Compound  Case  Theory  Smallest O-Ru-O angle [degrees]  Largest O-Ru-O angle [degrees]
gaseous RuO3F2  name: difluorotrioxoruthenium  ωB97X-D3(BJ)  118  123